Calculations on a C atom (in C6H5S; bonded to H and 2 C, and to Ru of the surface; C-C 1.44 to 1.45 Å, C-surface Ru 2.20 Å; one of 3 alike) of reacted PhSH (split into C6H5S (on O and Ru) and H (on Ru)) on Ru(0001)-(2×2) with 0.25 ML of O in hcp sites (θ = 0.99 nm⁻²) with r²SCAN on r²SCAN+rVV10 geometries (remark: other products may be lower) yield a C Bader charge (ground state) of -0.07 e, an atoms-in-molecules (AIM) charge on C with the core vacancy present and its charge counted of -1.20 e, a ΔN_Bader of the adsorbate (core-hole state minus ground state, overestimates charge transfer) of 0.86 and a CLS_max − CLS_min for C 1s over like atoms (initial state) of 0.38 eV.
Calculations on a C atom (in C5H13O2Si; bonded to 2 H, C and Si) of the adsorbed product of the step Si-H* + Si(nPr)(OMe)3 → Si-Si(nPr)(OMe)2* + MeOH on H-covered Si(100)-p(2×1) with all dimers doubly occupied (one H per dimer Si) (θ = 0.85 nm⁻²) with r²SCAN on r²SCAN+rVV10 geometries (remark: the product may have lower forms) yield a C Bader charge (ground state) of -0.69 e, an atoms-in-molecules (AIM) charge on C with the core vacancy present and its charge counted of -1.39 e and a ΔN_Bader of the adsorbate (core-hole state minus ground state, overestimates charge transfer) of 0.51.
Calculations on a C atom (in C12H33N4Zr; bonded to 3 H and C; C-C 1.51 Å) of reacted Zr(NEtMe)4 (turned into C12H33N4Zr (with H from the slab, on O)) on (0001) surface of α-quartz (SiO2) with 9.7 geminal silanol groups per nm² (θ = 0.70 nm⁻²) with r²SCAN on r²SCAN+rVV10 geometries (remark: other products may be lower) yield a C Bader charge (ground state) of 0.03 e, an atoms-in-molecules (AIM) charge on C with the core vacancy present and its charge counted of -1.11 e and a ΔN_Bader of the adsorbate (core-hole state minus ground state, overestimates charge transfer) of 0.06.
Calculations on a defect pair of an oxygen-site vacancy and carbon substituting for oxygen in m-ZrO2 (charge -2, on the O site with 4 Zr at 2.15 to 2.27 Å, atom: C with 4 Zr at 2.11 to 2.18 Å and 2 O at 2.64 to 2.73 Å, part of the defect) with r2SCAN yield a net Bader charge on C in the ground state of -1.84 e.
With r²SCAN on r²SCAN+rVV10 geometries, we obtain for a C atom (in C8H10O2Ru; bonded to 3 H and C; one of 2 alike) of the adsorbed product of the step Ru(dmbd)(CO)3 → Ru(dmbd)(CO)2* + CO* (dmbd = 2,3-dimethylbutadiene) on pristine Mo(110) (θ = 0.89 nm⁻²) (remark: the product may have lower forms; a charge-transfer final state, so the main line may lie higher) an atoms-in-molecules (AIM) charge on C with the core vacancy present and its charge counted of -1.12 e and a ΔN_Bader of the adsorbate (core-hole state minus ground state, overestimates charge transfer) of 0.75.
With r²SCAN on r²SCAN+rVV10 geometries, we obtain for a C atom (bonded to 3 H and N; C-N 1.50 Å; one of 4 alike) of intact adsorbed SiH(NMe2)3 on bare AlN(10-10) (coverage 1.08 per nm²) (remark: at best metastable, as a reacted form is lower) a C Bader charge (ground state) of 0.21 e, an atoms-in-molecules (AIM) charge on C with the core vacancy present and its charge counted of -0.82 e and a ΔN_Bader of the adsorbate (core-hole state minus ground state, overestimates charge transfer) of 0.15.
With r²SCAN on r²SCAN+rVV10 geometries, we obtain for a C atom (bonded to N and 2 C; 4.2 Å above the adsorbate-free surface's top heavy atom) of intact adsorbed benzotriazole on clean TiN(100) (θ = 0.86 nm⁻²) (remark: the hole is probably overscreened in this small cell; a charge-transfer final state, so the main line may lie higher) an atoms-in-molecules (AIM) charge on C with the core vacancy present and its charge counted of -0.82 e and a ΔN_Bader of the adsorbate (core-hole state minus ground state, overestimates charge transfer) of 0.92.
Calculations on a C atom (in C3H9Si; bonded to 3 H and Si; one of 3 alike) of reacted SiMe3(OMe) (split into C3H9Si (on O) and CH3O (on Hf)) on hydroxylated (-111) face of monoclinic-phase HfO2 bearing 2.3 terminal and 2.3 bridging OH groups per square nanometer (θ = 0.76 nm⁻²) with r²SCAN on r²SCAN+rVV10 geometries (remark: other products may be lower) yield a C Bader charge (ground state) of -0.69 e, an atoms-in-molecules (AIM) charge on C with the core vacancy present and its charge counted of -1.40 e, a ΔN_Bader of the adsorbate (core-hole state minus ground state, overestimates charge transfer) of 0.09 and a CLS_max − CLS_min for C 1s over like atoms (initial state) of 0.33 eV.
With r²SCAN on r²SCAN+rVV10 geometries, we obtain for a C atom (bonded to N and 2 C) of gaseous aniline (in the isolated-molecule limit) a C Bader charge (ground state) of 0.23 e and an atoms-in-molecules (AIM) charge on C with the core vacancy present and its charge counted of -0.84 e.
Calculations on a C atom (bonded to 3 H and Sn; one of 4 alike) of gaseous tetramethyltin (SnMe4) (isolated molecule) with r²SCAN on r²SCAN+rVV10 geometries yield a C Bader charge (ground state) of -0.35 e and an atoms-in-molecules (AIM) charge on C with the core vacancy present and its charge counted of -1.24 e.
Calculations on a C atom (bonded to 2 H and 2 C) of gaseous (3-aminopropyl)triethoxysilane (APTES) (in the isolated-molecule limit) with r²SCAN on r²SCAN+rVV10 geometries yield a C Bader charge (ground state) of 0.02 e and an atoms-in-molecules (AIM) charge on C with the core vacancy present and its charge counted of -1.07 e.
With r²SCAN on r²SCAN+rVV10 geometries, we obtain for a C atom (bonded to 2 H, N and C) of gaseous ethylamine (EtNH2) (in the isolated-molecule limit) a C Bader charge (ground state) of 0.39 e and an atoms-in-molecules (AIM) charge on C with the core vacancy present and its charge counted of -0.73 e.
With r2SCAN, we obtain for interstitial carbon in β-Si3N4 (P63/m) (charge +2, atom: C with 2 N at 1.39 Å and 2 Si at 2.04 to 2.05 Å, part of the defect) a net Bader charge on C in the ground state of 0.48 e.
Calculations on a C atom (in C2H6AlO; bonded to 2 H, C and Al) of the adsorbed product of the step O-AlEt2* + H2O → O-AlEt(OH)* + C2H6 (earlier: AlEt3 monomer binds at O-H and loses Et as C2H6) on hydroxyl-terminated α-Al2O3(0001) at a bridging OH coverage of 15.3 nm⁻² (θ = 0.73 nm⁻²) with r²SCAN on r²SCAN+rVV10 geometries (remark: the product may have lower forms) yield a C Bader charge (ground state) of -0.61 e, an atoms-in-molecules (AIM) charge on C with the core vacancy present and its charge counted of -1.29 e and a ΔN_Bader of the adsorbate (core-hole state minus ground state, overestimates charge transfer) of 0.10.
With r²SCAN on r²SCAN+rVV10 geometries, we obtain for a C atom (in C2H6N; bonded to 3 H and N; one of 2 alike) of the adsorbed product of the step SiMe3* → SiMe2* + Me* (earlier: SiMe3(NMe2) dissociates at its bond to NMe2) on bare Co(0001) (coverage 1.19 per nm²) (remark: the product may have lower forms) a C Bader charge (ground state) of 0.38 e, an atoms-in-molecules (AIM) charge on C with the core vacancy present and its charge counted of -0.77 e and a ΔN_Bader of the adsorbate (core-hole state minus ground state, overestimates charge transfer) of 0.60.
With r2SCAN, we obtain for C_{i} migration in ZrN (Fm-3m) (C on the N site with that atom kicked out in the ground state, at the highest saddle point for 3D diffusion, where C has 4 N and 4 Zr neighbors) a QTAIM atomic charge q(C) of -1.14 e and a V_Bader(C) of 8.6 Å³.
With r²SCAN on r²SCAN+rVV10 geometries, we obtain for a C atom (bonded to 3 H and Si; one of 6 alike) of intact adsorbed SiMe3(NHSiMe3) on bare RuAl(110) (coverage 1.00 per nm²) (remark: at best metastable, as a reacted form is lower) a C Bader charge (ground state) of -0.75 e and a CLS_max − CLS_min for C 1s over like atoms (initial state) of 0.42 eV.
Calculations on S on Si's site in 4H-SiC (P63mc) (4H polytype, charge -2, on the Si site with 4 C at 1.88 to 1.89 Å) with r2SCAN yield a Bader charge of one C atom 3.1 Å from the defect center of -2.75 e, a C Bader charge averaged over 2 atoms located 3.2 Å from the center of the defect of -2.74 e, a Bader charge of one Si atom 3.2 Å from the defect center of 2.75 e, a Bader charge of one Si atom 3.3 Å from the defect center of 2.74 e, a Si Bader charge averaged over 2 atoms located 3.5 Å from the center of the defect of 2.75 e and a Bader charge of one Si atom 3.6 Å from the defect center of 2.74 e.
Calculations on a C atom (in CH3; bonded to 3 H, and to 3 Cu of the surface) of reacted (3-dimethylaminopropyl)dimethylindium (split into C6H15InN (on Cu) and CH3 (on Cu)) on pristine Cu(111) (θ = 1.14 nm⁻²) with r²SCAN on r²SCAN+rVV10 geometries (remark: other products may be lower) yield a C Bader charge (ground state) of -0.40 e, an atoms-in-molecules (AIM) charge on C with the core vacancy present and its charge counted of -1.21 e and a ΔN_Bader of the adsorbate (core-hole state minus ground state, overestimates charge transfer) of 0.68.
Calculations on a C atom (bonded to 3 H and N; one of 4 alike) of intact adsorbed SiH2(NMe2)2 on clean (010)-oriented NiSi surface (Pnma convention, b shorter than a and c) (θ = 0.89 nm⁻²) with r²SCAN on r²SCAN+rVV10 geometries (remark: the thin slab distorts; the surface is metastable, as it has a lower form; the hole is probably overscreened in this small cell; a charge-transfer final state, so the main line may lie higher) yield an atoms-in-molecules (AIM) charge on C with the core vacancy present and its charge counted of -0.79 e and a ΔN_Bader of the adsorbate (core-hole state minus ground state, overestimates charge transfer) of 0.55.
With r²SCAN on r²SCAN+rVV10 geometries, we obtain for a C atom (bonded to O and Cr; one of 6 alike) of gaseous hexacarbonylchromium (Cr(CO)6) (in the isolated-molecule limit) a C Bader charge (ground state) of 0.94 e and an atoms-in-molecules (AIM) charge on C with the core vacancy present and its charge counted of 0.39 e.
Calculations on a C atom (in C5MoO5; bonded to O and Mo; one of 5 alike) of reacted Mo(CO)6 (split into C5MoO5 (on Al and Ni) and CO (on Ni)) on clean NiAl(110) (θ = 1.08 nm⁻²) with r²SCAN on r²SCAN+rVV10 geometries (remark: other products may be lower) yield a C Bader charge (ground state) of 0.77 e, an atoms-in-molecules (AIM) charge on C with the core vacancy present and its charge counted of 0.14 e, a ΔN_Bader of the adsorbate (core-hole state minus ground state, overestimates charge transfer) of 0.88 and a CLS_max − CLS_min for C 1s over like atoms (initial state) of 0.13 eV.
With r²SCAN on r²SCAN+rVV10 geometries, we obtain for a C atom (bonded to H and 2 C, and to Rh of the surface; one of 2 alike) of intact adsorbed thiophene on pristine Rh(111) (θ = 1.01 nm⁻²) (remark: at best metastable, as a reacted form is lower) a C Bader charge (ground state) of -0.07 e, an atoms-in-molecules (AIM) charge on C with the core vacancy present and its charge counted of -1.17 e and a ΔN_Bader of the adsorbate (core-hole state minus ground state, overestimates charge transfer) of 0.85.
Calculations on a C atom (in C2H5; bonded to 2 H and C, and to Si of the surface) of reacted ZnEt2 (split into C2H5Zn (on Ge) and C2H5 (on Si)) on H:Si0.5Ge0.5(100)-(2×1) with both atoms of every dimer singly H-terminated (θ = 0.82 nm⁻²) with r²SCAN on r²SCAN+rVV10 geometries (remark: one random arrangement of the alloy; other products may be lower) yield a C Bader charge (ground state) of -0.67 e, an atoms-in-molecules (AIM) charge on C with the core vacancy present and its charge counted of -1.39 e and a ΔN_Bader of the adsorbate (core-hole state minus ground state, overestimates charge transfer) of 0.30.
With r²SCAN on r²SCAN+rVV10 geometries, we obtain for a C atom (bonded to 3 H and C) of gaseous 1-dimethylamino-2-propanol (Hdmap) (in the isolated-molecule limit) a C Bader charge (ground state) of 0.04 e and an atoms-in-molecules (AIM) charge on C with the core vacancy present and its charge counted of -1.11 e.
Calculations on a C atom (bonded to 2 N and C) of gaseous N,N'-diisopropylacetamidine (HiPr-amd) (isolated molecule) with r²SCAN on r²SCAN+rVV10 geometries yield a C Bader charge (ground state) of 1.25 e and an atoms-in-molecules (AIM) charge on C with the core vacancy present and its charge counted of -0.18 e.
Calculations on a C atom (bonded to H and 2 C; one of 3 alike) of gaseous tris(acetylacetonato)indium (In(acac)3) (in the isolated-molecule limit) with r²SCAN on r²SCAN+rVV10 geometries yield a C Bader charge (ground state) of 0.00 e and an atoms-in-molecules (AIM) charge on C with the core vacancy present and its charge counted of -1.26 e.
Calculations on a C atom (in C5MoO5; bonded to O and Mo; one of 3 alike) of the adsorbed product of the step Mo(CO)6 → Mo(CO)5* + CO* on pristine W(110) (θ = 0.88 nm⁻²) with r²SCAN on r²SCAN+rVV10 geometries (remark: the product may have lower forms) yield a C Bader charge (ground state) of 0.90 e, an atoms-in-molecules (AIM) charge on C with the core vacancy present and its charge counted of 0.27 e, a ΔN_Bader of the adsorbate (core-hole state minus ground state, overestimates charge transfer) of 0.96 and a CLS_max − CLS_min for C 1s over like atoms (initial state) of 0.07 eV.
With r2SCAN, we obtain for a defect pair of carbon substituting for arsenic and carbon substituting for arsenic in CuAu-type InGaAs2 (In and Ga in alternate (001) planes (the real alloy is mostly random), charge +2, atom: C with 1 C at 1.26 Å and 1 Ga at 2.03 Å, part of the defect) (remark: leaves out electrons in basins with no nucleus) a net Bader charge on C in the ground state of -0.02 e.
Calculations on a C atom (in C8H21N2Si; bonded to 3 H and C; one of 6 alike) of reacted SiH2(NHtBu)2 (split into C8H21N2Si (on Co and Si) and H (on Co and Si)) on clean Si-Co-Si trilayer-terminated CoSi2(111) (θ = 0.91 nm⁻²) with r²SCAN on r²SCAN+rVV10 geometries (remark: other products may be lower) yield a C Bader charge (ground state) of 0.00 e, an atoms-in-molecules (AIM) charge on C with the core vacancy present and its charge counted of -1.11 e, a ΔN_Bader of the adsorbate (core-hole state minus ground state, overestimates charge transfer) of 0.42 and a CLS_max − CLS_min for C 1s over like atoms (initial state) of 0.46 eV.
Calculations on a C atom (bonded to 3 H and N; one of 2 alike) of intact adsorbed HNMe2 on clean amorphous InGaZnO4 (θ = 0.86 nm⁻²) with r²SCAN on r²SCAN+rVV10 geometries (remark: one small patch, and a learned potential made the glass) yield a C Bader charge (ground state) of 0.26 e, an atoms-in-molecules (AIM) charge on C with the core vacancy present and its charge counted of -0.81 e, a ΔN_Bader of the adsorbate (core-hole state minus ground state, overestimates charge transfer) of 0.12 and a CLS_max − CLS_min for C 1s over like atoms (initial state) of 0.33 eV.